First-principles data

Si-doped GaSb (F-43m, 5.5×10²⁰ cm⁻³, 3.12% of Ga sites substituted), periodic array of neutral dopants, at the undoped r2SCAN+rVV10 lattice, no spin-orbit coupling by LAK on r2SCAN geometries (remark: not checked against measurements) => band velocity relative to the undoped band's (corrected for the array's band folding, at the Fermi surface) 0.98, spectral weight kept by the unfolded band (at the Fermi surface) 83 %, share of the band on Si (at the Fermi surface) 5.4 %, share of the band on the replaced atom before doping (at the Fermi surface) 1.5 %
bare Ge(100), with buckled dimers (p(2×2)), surface Ge atom (bonded to 3 Ge, and to I of the adsorbate; 0.5 Å below the adsorbate-free surface's top heavy atom) beside reacted HI (split into I (on Ge) and H (on Ge)), coverage 0.78 per nm² by PBEsol ΔSCF on r2SCAN+rVV10 geometries (remark: its lab check passed, but had no case like this; a 3p hole stands in for the 3d one; other products may be lower) => core-level Ge 3d5/2 binding energy (from the vacuum level of the adsorbate-free surface, calibrated to one measured line) 34.11 eV, core-level Ge 3d5/2 binding-energy shift (relative to the substrate's own line) 0.29 eV
gaseous SnHF2, name: difluorohydridotin by G0W0@ωB97X-D3(BJ)//ωB97X-D3(BJ) (remark: not checked against measurements) => binding energy of occupied level 7 (counted from the highest, with levels of like energy grouped) 15.0 eV, binding energy of occupied level 8 (counted from the highest, with levels of like energy grouped) 15.2 eV, binding energy of occupied level 9 (counted from the highest, with levels of like energy grouped) 15.4 eV, binding energy of occupied level 10 (counted from the highest, with levels of like energy grouped) 17.6 eV, binding energy of occupied level 11 (counted from the highest, with levels of like energy grouped) 18.1 eV, binding energy of occupied level 12 (counted from the highest, with levels of like energy grouped) 35.4 eV
the reaction SiH3CH3* → SiH2CH3* + H* on Co/Si-terminated CoSi(100) precovered with 0.6 iPr-dad per nm², 1.56 nm² cell, iPr-dad: 1,4-diisopropyl-1,4-diazabutadiene by r2SCAN+rVV10//rev-vdW-DF2 (remark: the same calculation in rev-vdW-DF2 missed its lab check on clean surfaces' barriers; the energy of spin polarization is rev-vdW-DF2's; an adsorbed state may be short-lived; it may split as it lands; the slab's lower magnetic state isn't used) => activation barrier from the adsorbed reactant 0.26 eV
amorphous In-Ga-Zn-O (In:Ga:Zn = 2:1:2), O atom (bonded to 2 In, 1 Ga and 1 Zn; 2.98 Å from the defect) at interstitial H (charge -1; as H on metal; nearest metals Zn at 1.7 Å, Zn at 1.8 Å, In at 3.0 Å, Ga at 3.0 Å and In at 3.2 Å) by HSE06 on r2SCAN geometries (remark: such values missed their lab check; a learned potential made the glass; usually not the lowest form at this charge) => quadrupole coupling C_Q of ¹⁷O 2.86 MHz
single germanium vacancy near the boundary between SiO2 and (001) Si0.5Ge0.5 pseudomorphically strained to silicon, 6.2 Å into the Si0.5Ge0.5 from interface 2, at a site bonded to 2 Ge + 2 Si by HSE06 hybrid DFT (remark: one site in one model; not converged with the cell's size; this method missed its lab check) => effective correlation energy U (charge 0) 0.50 eV, effective correlation energy U (charge -1) 0.25 eV
amorphous In-Ga-O with In:Ga = 2:1, O atom (bonded to 3 Ga at 1.83 to 2.22 Å), defect-free, quenched sample 6 by r2SCAN meta-GGA (remark: such values missed their lab check; a learned potential made the glass) => quadrupole coupling C_Q of ¹⁷O 5.20 MHz, field-gradient asymmetry η 0.31
the reactant complex of the gas-phase ligand exchange ScHCl2 + SiH4 → ScH2Cl + SiH3Cl, singlet by ωB97M-V//ωB97X-D3(BJ) (remark: not checked against measurements) => enthalpy at 298 K relative to the separated reactants -34.2 kJ/mol
amorphous Ga-Zn-O with Ga:Zn = 1:5, Zn atom (bonded to 4 O; 3.39 Å from the defect) at an O vacancy (charge +2; the missing O was bonded to 2 Ga and 1 Zn; nearest metals Ga at 2.1 Å, Zn at 2.6 Å, Zn at 3.0 Å, Ga at 3.3 Å and Zn at 3.4 Å) by r2SCAN meta-GGA (remark: such values missed their lab check; a learned potential made the glass; the sign means little, as η is near 1) => quadrupole coupling C_Q of ⁶⁷Zn -17.5 MHz, field-gradient asymmetry η 0.95
amorphous Ga-Zn-O with Ga:Zn = 2:1, Zn atom (bonded to 4 O at 1.95 to 2.09 Å), defect-free, quenched sample 4 by HSE06 on r2SCAN geometries (remark: such values missed their lab check; a learned potential made the glass) => quadrupole coupling C_Q of ⁶⁷Zn 13.4 MHz
hydroxylated hexagonal La2O3(0001), with 10.0 OH per nm², reaction O-H* + O-La(OH)2* → (O)2La(OH)* + H2O (condensation; following O-H* + LaCp3 → O-La(C5H5)2* + CpH and then O-La(C5H5)2* + H2O → O-La(C5H5)(OH)* + CpH and then O-La(C5H5)(OH)* + H2O → O-La(OH)2* + CpH; the grafted La is bonded to one O and two OH of the surface), 1.20 nm² cell by ωB97M-V//r2SCAN+rVV10 (remark: not checked against measurements) => reaction energy (to the separated products) 1.76 eV, reaction energy (to the separated products, at the best site found) 1.48 eV, reaction energy (to the adsorbed products, before desorption) 0.75 eV, desorption energy of the gaseous product 1.01 eV
excess Au atom in non-crystalline La2O3, mean over cells' lowest sites by DD-PBE0 on r2SCAN geometries (remark: not checked against measurements; a learned potential made the glass; a charge between them is left out, as it didn't stay on the guest) => transition level above valence band (+3/+1) 1.53 eV